According to DFT (r2SCAN), the (100) surface of Sn4Cu (space group P4/nbm) (9.4 Å slab) has an electron work function of 4.40 eV.